First-principles data

near-interface hydrogen interstitial in Al$_{2}$O$_{3}$/4H-SiC(0001), 4.8 Å into the 4H-SiC from interface 2, the C face, (000-1), of 4H-SiC against Al2O3, bonded to 1 C + 1 Si at charge +1, bonded to 3 Si at charge -1
functional: HSE06 hybrid DFT
remark: one site in one model; this method missed its lab check; includes rebonding
mass-weighted displacement ΔQ between the charge states (+1/-1): 2.5 amu^½ Å

4H-SiC (space group P63mc), F on C's site, 4H polytype, hexagonal (h) C site, charge +1, F relaxed off the site, no free-carrier scattering, 1e20 defects/cm³, averaged over directions
functional: HSE06 (partly with r2SCAN force constants) + T-matrix and Boltzmann transport
remark: the same calculation in r2SCAN missed its lab check on dopants that give free carriers; the defect's scattering is probably a little low; from a small supercell, whose images affect the defect strongly
lattice thermal conductivity at 300 K (free paths limited by boundaries to 20 nm): 24.8 W/(m K)
lattice thermal conductivity at 300 K (free paths limited by boundaries to 100 nm): 49.6 W/(m K)
lattice thermal conductivity at 300 K (free paths limited by boundaries to 1000 nm): 79.4 W/(m K)

a-SiO$_{2}$ terminated by OH at an areal density of 4.1 nm⁻², band of the wag of CH2 bonded to two C (one mode per cell) at the reacting site after the step O-H* + Si(nPr)(OMe)3 → O-Si(nPr)(OMe)2* + MeOH, 1.5 nm² supercell
functional: DFT (PBEsol)
remark: not checked against measurements; one small patch, and a learned potential made the glass; the product may have lower forms; rough, from few k-points
infrared intensity (per cell, summed over both in-plane directions): 11 km/mol

gaseous [(MgF2)2]⁻, doublet, rearranged, anion of: magnesium difluoride dimer
functional: ωB97X-D3(BJ)
least positive Hirshfeld charge on one Mg atom: 0.09 e
most positive Hirshfeld charge on one Mg atom: 0.50 e
least positive Hirshfeld charge on one F atom: -0.48 e
most positive Hirshfeld charge on one F atom: -0.37 e
lowest Hirshfeld spin population on one Mg atom: 0.02
highest Hirshfeld spin population on one Mg atom: 0.93

hexagonal GeO$_{2}$, H interstitial migration, path: the lowest for long-range travel, charge +1
functional: DFT (PBEsol)
remark: a rival form or path lies close; not checked against measurements
lowest principal value of the saddle's elastic dipole less the ground state's orientation average (positive if it expands the crystal): -2.8 eV
middle principal value of the saddle's elastic dipole less the ground state's orientation average (positive if it expands the crystal): -0.2 eV
highest principal value of the saddle's elastic dipole less the ground state's orientation average (positive if it expands the crystal): 1.5 eV

wurtzite AlN alloyed with La at 8.33% of the cation sites, (0001)-oriented film at -3% biaxial strain, single Al$_{44}$La$_{4}$N$_{48}$ special quasirandom structure
functional: r2SCAN+rVV10
remark: not checked against measurements
static permittivity perpendicular to c (at fixed strain): 9.08
static permittivity along c (at fixed strain): 10.95

cubic diamond (C), $\mathrm{Mg_{C}}$, charge state +1, total spin 3/2, approximate point group Td (-43m)
functional: r2SCAN on HSE06 geometries
remark: such values missed their lab check; not corrected for spin contamination; values under 150 MHz may be the supercell's
zero-field splitting D (spin-spin part only): 0.00 MHz
size of the zero-field splitting E (spin-spin part only): 0.00 MHz

dissociative electron attachment to gas-phase SF$_{3}$Br yielding SF$_{3}$⁻ + Br
functional: PBE0-D3(BJ)//ωB97X-D3(BJ)
remark: not checked against measurements
thermochemical threshold energy at 0 K: -0.98 eV

Sr$_{3}$Al$_{2}$Sn$_{2}$ (space group Immm, no. 71), crystal structure from r²SCAN, cell edges a, b, c in order of increasing length
functional: LAK + Boltzmann transport with a constant mean free path
remark: not checked against measurements
transverse orbital magnetoresistance Δρ/ρ (averaged over three axes, with field times mean free path at 100 T nm): 0.69 %
transverse orbital magnetoresistance Δρ/ρ (averaged over three axes, with field times mean free path at 1000 T nm): 35 %
longitudinal orbital magnetoresistance Δρ/ρ (averaged over three axes, with field times mean free path at 100 T nm): 0.29 %
longitudinal orbital magnetoresistance Δρ/ρ (averaged over three axes, with field times mean free path at 1000 T nm): 11 %

ionic dissociation of C$_{4}$H$_{7}$NO$_{4}$ in liquid H2O yielding C$_{4}$H$_{6}$NO$_{4}$⁻ + H⁺, ligand, in any protonation state: iminodiacetate
functional: ωB97M-V/C-PCM//B3LYP-D4 with no outer waters and a literature proton hydration energy
remark: the same calculation in ωB97M-V/SMD missed its lab check
pKa at 25 °C: 3.1

the gas-phase ion-pair formation e⁻ + CH3CF3 → CH3CF2⁺ + F⁻ + e⁻, parent molecule: 1,1,1-trifluoroethane
functional: CCSD(T)//ωB97X-D3(BJ)
remark: not checked against measurements
thermochemical threshold energy at 0 K: 9.86 eV

MoF$_{3}$/Mo(111)
functional: rev-vdW-DF2
remark: this method missed its lab check
adsorption energy (negative if bound): -6.15 eV
formation energy (against Mo(s), HF(g) and H2(g)): -4.64 eV

the gas-phase dissociative ionization e⁻ + Pd(OH)2 → Pd(OH)⁺ + OH + 2 e⁻
functional: PBE0-D3(BJ)//ωB97X-D3(BJ)
remark: not checked against measurements
thermochemical threshold energy at 0 K: 11.37 eV

HF$_{2}$⁻-mediated V–O bond scission in the V$_{2}$O$_{5}$ model cluster VO(OH)$_{2}$-OVO(OH)$_{2}$ in water, 3 additional explicit waters, etchant concentration 1 mol/L, via initial coordination of the entering group to the metal
functional: ωB97M-V/C-PCM//B3LYP-D4
remark: this method missed its lab check; the change with temperature is unreliable; the metal has fewer neighbors than in many solids, so may react far more easily than its film; the metal may hold too few waters; ωB97M-V's barriers on metals are below measured ones; forms with a further bridge, which can be much lower, were left out
log10 of the Eyring rate per bond in s⁻¹ (80 °C, 1 mol/L of etchant): 3.2

a-Al$_{2}$O$_{3}$ with an OH site density of 7.2 sites/nm², tetrakis(dimethylamido)zirconium adsorbed, 1.11 nm² surface unit cell, gas-phase pressure of 10 Pa
functional: transition-state theory on r2SCAN+rVV10
remark: not checked against measurements; crowded by its periodic images; includes a surface proton's move; one patch of a glass that a learned potential made; the slab has a lower form
log10 of the equilibrium fractional coverage by the intact molecule, ignoring reactions (250 °C): -0.3

the reaction CH3OH* → CH3O* + H* on Ir(211)
functional: RPBE//rev-vdW-DF2
remark: not checked against measurements
reaction energy (each species adsorbed separately): -0.69 eV

reaction CNH* → NH* + C* on Si-terminated TiSi(210) (axes b < c < a)
functional: harmonic transition-state theory on rev-vdW-DF2
remark: this method missed its lab check on barriers
log10 of the forward rate constant in s⁻¹ (200 °C): 0.2
log10 of the forward rate constant in s⁻¹ (300 °C): 2.5
log10 of the forward rate constant in s⁻¹ (400 °C): 4.1

the gas-phase reaction ScCl3 + H2O → ScCl2(OH) + HCl
functional: ωB97M(2)//PBE0-D3(BJ)
remark: not checked against measurements
reaction enthalpy at 298 K: 22.4 kJ/mol

amorphous In-Ga-Zn oxide (In:Ga:Zn = 3:1:2), H atom (neighbours In at 1.85 Å (which has 5 O), In at 1.93 Å (4 O); nearest O at 2.67 and 2.91 Å) at an O vacancy holding one H (charge -1; as H on metal; the missing O was bonded to 4 In; nearest metals In at 1.9 Å, In at 2.0 Å, In at 2.3 Å, In at 2.3 Å and Ga at 3.5 Å)
functional: LAK on r2SCAN geometries
remark: such values missed their lab check, which had only other elements; a learned potential made the glass; metals trap two of the electrons, and in HSE06 such forms are almost never as stable as charge +1
quadrupole coupling C_Q of ²H: 0.066 MHz
field-gradient asymmetry η: 0.12

orthorhombic Hf$_{0.5}$Zr$_{0.5}$O$_{2}$ capacitor with TiN(111) electrodes and an excess of 5.6 oxygen atoms per nm², O atom (bonded to 1 Hf at 2.03 Å and 3 Ti at 2.12 to 2.15 Å; 3.1 Å from the defect's centre; 1.2 Å outside the electrode's outer plane that the polarization points towards) at Al on Hf's site (3.1 Å into the orthorhombic Hf0.5Zr0.5O2 from the electrode's outer plane that the polarization points towards) in a stack
functional: PBEsol ΔSCF on r2SCAN geometries
remark: atoms' shifts narrowly missed their lab check; one small model of the interface; the oxide has a head-to-head domain wall; the oxide's binding energies are probably too high
core-level O 1s binding energy (from the Fermi level, calibrated to one measured line): 531.46 eV

step cyclo[CCCHCHCH]_ads → CHCHCHCC_ads on the PtSi(011) slab terminated by Si (bulk cell axes b < a < c)
functional: RPBE//rev-vdW-DF2
remark: not checked against measurements; the surface itself rearranges
reaction energy (each species adsorbed separately): 0.99 eV

F-terminated m-HfO$_{2}$(-111) (18.3 F nm⁻²), ligand transfer F* + NbCl5 → Cl* + NbFCl4, which hands Cl to a top Hf atom (originally bonded to 5 F and 3 O), surface unit cell of 1.31 nm²
functional: r2SCAN+rVV10
remark: not checked against measurements; the product has a lower form; the starting site has a lower form; the surface is metastable, as it has a lower form
reaction energy (from the separated reactants to the separated products): 0.65 eV
desorption energy of the gaseous product: 1.54 eV

Cu2O(100) with 5.6 bridging OH per nm² (a model of copper's native oxide) versus amorphous SiO2 with 4.1 OH per nm², initial uptake of MoCl5 after the inhibitor trimethoxy(propyl)silane (100 Pa; a full layer wherever it stays), precursor at 10 Pa
functional: transition-state theory on rev-vdW-DF2//r2SCAN+rVV10 (no better than guessing on published processes)
remark: this method missed its lab check on sticking probabilities; first steps on ideal surfaces, not a film's selectivity; one patch of a glass that a learned potential made; the slab has a lower form; this approach missed its lab check on selectivity; uptake on SiO2 may be too low; uptake on oxidised Cu may be too high
log10 of the uptake rate on oxidised Cu over that on SiO2 (250 °C): 2.0
log10 of the uptake rate on oxidised Cu over that on SiO2 (400 °C): 2.5
log10 of the uptake rate on oxidised Cu over that on SiO2 (550 °C): 2.8

MeOH adsorbed on Si(100)-(2×1), with one Cl on each dimer atom, non-dissociative adsorption, θ = 0.85 nm⁻²
functional: r2SCAN+rVV10 in VASP
remark: not checked against measurements
adsorption energy (negative if bound): -0.23 eV